DFT results

Al5In3P6Sb2 (space group #8) by r²SCAN+SOC -> density of states within about 0.4 eV of the Fermi level 0.077 states/eV per atom
Mo2Ti2SSe7 (space group #156) by rev-vdW-DF2 -> density of states within about 0.4 eV of the Fermi level 0.315 states/eV per atom
CrFeNi6 intermetallic (space group #123), gold dopant on a nickel site (next to 2 Cr, 2 Fe and 8 Ni), 1 in 24 by PBEsol -> density of states within about 0.4 eV of the Fermi level 1.142 states/eV per atom, spin polarisation near the Fermi level 5.31 %, net spin moment of the cell 26.94 μB, largest spin moment on one atom 2.965 μB
Ni3AgIn2 intermetallic (space group #187), silicon dopant on an indium site (6-fold site), 1 in 12 by HSE06 -> density of states within about 0.4 eV of the Fermi level 0.404 states/eV per atom
Ti8C4O3 (space group #12), neutral carbon self-interstitial, 30-atom cell by HSE06 -> density of states within about 0.4 eV of the Fermi level 0.274 states/eV per atom
Ta3Pd7Au2 intermetallic (space group #139), neutral tantalum vacancy (next to 12 Pd), 24-atom cell by HSE06 -> density of states within about 0.4 eV of the Fermi level 0.412 states/eV per atom
Y2Cu3Zn4Al intermetallic (space group #115), neutral aluminum self-interstitial, 40-atom cell by optB88-vdW -> density of states within about 0.4 eV of the Fermi level 0.512 states/eV per atom
Ca2MgPt4Al3 intermetallic (space group #115), cadmium dopant on a magnesium site, 1 in 4 by HSE06 -> density of states within about 0.4 eV of the Fermi level 0.332 states/eV per atom
UAsTe (space group #129), bismuth dopant on a tellurium site, 1 in 8 by rVV10 -> density of states within about 0.4 eV of the Fermi level 1.686 states/eV per atom, spin polarisation near the Fermi level 78.77 %, net spin moment of the cell 17.85 μB, largest spin moment on one atom 2.088 μB
HfZrPtTe6 (space group P3m1) by MS0 -> density of states within about 0.4 eV of the Fermi level 0.263 states/eV per atom
SrY3In4 intermetallic (space group #123), neutral yttrium on the indium site, 32-atom cell by optB88-vdW -> density of states within about 0.4 eV of the Fermi level 0.794 states/eV per atom
Sc5HfN6 (scandium hafnium nitride) (space group #12), molybdenum dopant on a scandium site (site 1 of 3), 1 in 15 by PBEsol -> density of states within about 0.4 eV of the Fermi level 0.171 states/eV per atom
V4MoCr3 intermetallic (space group #47), neutral chromium vacancy (14-fold site), 32-atom cell by TM -> density of states within about 0.4 eV of the Fermi level 1.062 states/eV per atom
BaCa2Ag3O6 (barium calcium silver oxide) (space group #12) by r²SCAN-L -> density of states within about 0.4 eV of the Fermi level 0.177 states/eV per atom
Co3In7 (space group Im-3m), neutral Co-on-In antisite (7-fold site), 40-atom cell by r2SCAN -> density of states within about 0.4 eV of the Fermi level 0.492 states/eV per atom, spin polarisation near the Fermi level -52.15 %, net spin moment of the cell 16.66 μB, largest spin moment on one atom 2.114 μB
CoCuF6 (cobalt copper fluoride) (space group #148), iron dopant on a cobalt site, 1 in 4 by PBEsol (remark: doubtful) -> density of states within about 0.4 eV of the Fermi level 0.553 states/eV per atom, spin polarisation near the Fermi level -41.60 %, net spin moment of the cell 9.629 μB, largest spin moment on one atom 3.064 μB
Sc4CoNi3 intermetallic (space group #123), iron dopant on a nickel site (site 2 of 2), 1 in 12 by r2SCAN -> density of states within about 0.4 eV of the Fermi level 0.569 states/eV per atom, spin polarisation near the Fermi level 2.76 %, largest spin moment on one atom 1.388 μB
MnPt2Cu5 intermetallic (space group #55), neutral manganese vacancy, 32-atom cell by r²SCAN+rVV10 -> density of states within about 0.4 eV of the Fermi level 0.342 states/eV per atom, spin polarisation near the Fermi level 0.20 %, net spin moment of the cell 4.786 μB, largest spin moment on one atom 4.102 μB
Ti4Rh3 (space group R-3), neutral Ti vacancy (next to 8 Ti), 28-atom cell by r2SCAN -> density of states within about 0.4 eV of the Fermi level 1.110 states/eV per atom
HfWRuC (hafnium tungsten ruthenium carbide) (space group #187), rhenium dopant on a tungsten site, 1 in 8 by PBEsol -> density of states within about 0.4 eV of the Fermi level 0.538 states/eV per atom
SrAg6Zn6 intermetallic (space group #12), neutral zinc vacancy (site 1 of 3), 26-atom cell by rev-vdW-DF2 -> density of states within about 0.4 eV of the Fermi level 0.344 states/eV per atom
TaCr2 intermetallic (space group #227), bismuth dopant on a chromium site, 1 in 16 by optB86b-vdW -> density of states within about 0.4 eV of the Fermi level 0.981 states/eV per atom
Pt2B (platinum boride) (space group #194), zirconium dopant on a platinum site, 1 in 16 by SOGGA -> density of states within about 0.4 eV of the Fermi level 0.420 states/eV per atom
RuPdSi4 (space group R-3m) by rMS-RPBEl -> density of states within about 0.4 eV of the Fermi level 0.367 states/eV per atom
Pt2NiCuAl2 intermetallic (space group #160), neutral interstitial hydrogen atom, 24-atom cell by vdW-DF2 -> density of states within about 0.4 eV of the Fermi level 0.509 states/eV per atom
Mo2GaC MAX phase (space group P63/mmc), Si substituting for C, 1 in 8 by HSE06 -> density of states within about 0.4 eV of the Fermi level 0.378 states/eV per atom
orthorhombic Cu2GeSe3, bismuth dopant on a copper site, 1 in 10 by PBEsol (remark: doubtful: it relaxed to a cell whose proportions differ from the given one's by over 8%) -> density of states within about 0.4 eV of the Fermi level 0.230 states/eV per atom
VMo3Se7Te (space group #8), iodine dopant on a selenium site (site 3 of 5), 1 in 28 by HSE12 -> density of states within about 0.4 eV of the Fermi level 0.249 states/eV per atom
V6IrAl (space group Pm-3), neutral Ir vacancy, 32-atom cell by r2SCAN -> density of states within about 0.4 eV of the Fermi level 1.028 states/eV per atom
Ir2AuZn3 (space group Cmmm), neutral Au-on-Ir antisite, 24-atom cell by r²SCAN+SOC -> density of states within about 0.4 eV of the Fermi level 0.249 states/eV per atom
Rh3Pt4Pd intermetallic (space group #12) by PBEsol -> density of states within about 0.4 eV of the Fermi level 1.581 states/eV per atom
V2W intermetallic (space group #227), neutral vanadium on the tungsten site, 24-atom cell by TPSS -> density of states within about 0.4 eV of the Fermi level 0.603 states/eV per atom